DFT-LDA predicts that wurtzite Al0.75Sc0.25N with oxygen substituted on 6.25% of anion sites and a compensating cation-vacancy concentration of 2.08% of cation sites (zero external stress, random alloy modelled by one Al35Sc12N45O3 SQS) has a clamped static relative permittivity perpendicular to the c axis of 9.20 and a static dielectric tensor component ε33 at fixed strain of 12.08.

a collision-limit estimate on r2SCAN-D4//PBE0-D3(BJ) predicts that the gas-phase reaction InCl3(thf) → InCl3 + THF (thf: tetrahydrofuran) (remark: not checked against measurements) has a log10 k∞ (s⁻¹), upper bound, 200 °C of 5.8, a log10 k∞ (s⁻¹), upper bound, 300 °C of 7.9 and a log10 k∞ (s⁻¹), upper bound, 400 °C of 9.4.

ωB97M-V//ωB97X-D3(BJ) gives the gas-phase dissociative electron attachment e⁻ + SnMe3(Me-amd) → SnMe3⁻ + Me-amd (Me-amd: N,N'-dimethylacetamidinato) (remark: not checked against measurements) a thermodynamic threshold (T = 0 K) of 1.58 eV.

PBEsol on r2SCAN+rVV10 geometries gives a shorted capacitor of tetragonal (P42/nmc) HfO2 (100) between Mo(110) electrodes (8 cation planes thick, clamped to the polar phase's lattice, pseudocubic indices, fourfold axis in the plane along the polar phase's long axis, bcc Mo strained to fit the film, abrupt single-domain model) (remark: the same calculation in HSE06 missed its lab check) an interfacial EC − EF (top and bottom average) of 1.18 eV and a two-interface average hole barrier Φh of 3.25 eV.

HSE06 hybrid DFT gives interstitial Sn inside the layer in free-standing monolayer 1T-SnS2 (remark: the same atoms are lower as another defect; not checked against measurements) a neutral defect formation energy (α-tin reference) of 2.20 eV, a formation energy at q = 0 under tin-rich conditions of 2.20 eV and a formation energy at q = 0 under sulfur-rich conditions of 3.55 eV.

r2SCAN on HSE06 geometries gives Al-site B (B_{Al}) in w-aluminium nitride (Q = +1, S = 1/2, point group ~Cs) a total spin population on the Al atoms of 0.01 electrons, a total spin population on the B atoms of 0.00 electrons and a total spin population on the N atoms of 0.99 electrons.

r2SCAN+rVV10 gives germanium-doped ZrO2 in the polar Pca2_1 phase, Ge on 6.25% of cation sites ((111) film, equibiaxial strain +2%, one SQS realization, cell contents Zr30Ge2O64) (remark: the polar phase is strongly distorted) a density of 5.881 g cm⁻³ and an effective polar phonon frequency of 266 cm-1.

r2SCAN meta-GGA gives a carbon dangling bond (three silicon neighbors) with added hydrogen near the interface between SiO2 and the polar faces of 4H-SiC (model 2) (d = 0.9 Å into 4H-SiC, interface 2: SiO2/C-face 4H-SiC(000-1)) (remark: one site in one model; a lower structure may be missing; the same calculation in HSE06 missed its lab check) a H binding energy at fixed charge state q = 0 (free-atom reference, positive = bound) of 4.39 eV, an Eb(H) (free-atom reference, EF = EV of 4H-SiC, positive if bound) of 4.39 eV, a H removal energy referenced to the free atom at EF = (Ec + Ev)/2 of 4H-SiC (positive if bound) of 4.39 eV and an energy released on binding a free H atom with the Fermi level at the bottom of the 4H-SiC conduction band of 3.11 eV.

HSE06 ΔSCF on r2SCAN geometries predicts that a random atom in Ga-Zn-O in the amorphous phase (Ga:Zn at. ratio 1:2) (free of defects) (remark: not checked against measurements; a learned potential made the glass) has a Zn 2p core-level shift (CLS) from the mean Zn 2p BE of the defect-free film, minimum across 4 sites of -0.03 eV, a highest Zn 2p core-level shift among 4 sites, relative to the mean Zn 2p binding energy of the defect-free film of 0.35 eV and a dispersion (1 s.d.) of zinc 2p core-level shifts among 4 sites of 0.18 eV.

DFT (PBEsol) predicts that hexagonal LuPtAs (space group P63/mmc, hexagonal) (r²SCAN geometry) has a ρλ along the a axis at constant λ of 44.6 ×10⁻¹⁶ Ω m², a ρλ along the c axis at constant λ of 15.2 ×10⁻¹⁶ Ω m² and a product of bulk resistivity and electron mean free path ρ0λ (constant λ, conductivity averaged over directions) of 27.2 ×10⁻¹⁶ Ω m².

r2SCAN+rVV10 predicts that rock salt GaN with Mg on 25% of the cation sites and Zr on 25% of the cation sites (stress-free, one quasi-random Ga24Mg12Zr12N48 cell) (remark: not checked against measurements) has an a-axis lattice parameter of 4.366 Å.

r2SCAN meta-GGA gives a Si dangling bond (backed by three O) near the interface of SiO2 on Si(001) (3.1 Å into the amorphous SiO2 from interface 1, total charge 0, reaction: Si• + H2 → Si-H + H) (remark: one path at one site in one model; an end point may not be fully relaxed; the products have a lower arrangement; the same calculation in HSE06 missed its lab check) an ETS − EFS of 0.11 eV and a ΔE = E_final − E_initial of 0.35 eV.

r2SCAN-D4 on a saddle from the learned potential OrbMol-v2 gives the ligand-exchange pathway from RhCl3 + Si2H6 to RhHCl2 + SiH3SiH2Cl in the gas phase (remark: not checked against measurements; DFT didn't confirm this saddle; a ground state's spin is unsure) an electronic energy of the singlet transition state relative to the separated reactants of -154.3 kJ/mol.

HSE06-D3(BJ)//r2SCAN+rVV10 predicts that the reaction SiF4(g) → SiF3* + F* (dissociative adsorption; SiF3 goes to the C atom and F to the Si atom) at an atom of a step's edge and a top atom bonded to it (bare C and bare Si) on otherwise H-covered 4H-SiC(0001) with bilayer steps (2.62 nm² cell) (remark: not checked against measurements) has an E_ads of the unreacted molecule (negative = bound) of -0.38 eV and a reaction energy relative to the separated reactants of -2.71 eV.

rev-vdW-DF2 gives the reaction Ru(cymene)(chd)* → Ru(cyclo[CH2CHCHCHCHCH])(cymene)* + H* on Ru(0001) precovered with 3.8 NH per nm² (1.59 nm² cell, chd: 1,3-cyclohexadiene, cymene: p-cymene) a length of the breaking C-H bond in the transition state of 1.53 Å, a magnitude of the imaginary frequency at the transition state in the rigid-slab approximation of 832 cm-1, a q_ads(TS), net Bader charge of -0.15 e and a ZPE correction to the forward barrier of -0.25 eV.

rev-vdW-DF2 gives Co(CO)(NO) adsorbed on the Si-precovered (15.4 nm⁻²), Co/Si-terminated (100) surface of CoSi (supercell area of 1.17 nm²) (remark: the surface itself rearranges; the layer rearranges into a higher form than its reference, and a lower one may exist) a net Bader charge of the adsorbate of -1.91 e, an adsorption-induced work function shift Δφ of 0.32 eV and a highest harmonic vibrational frequency of the adsorbate of 1957 cm-1.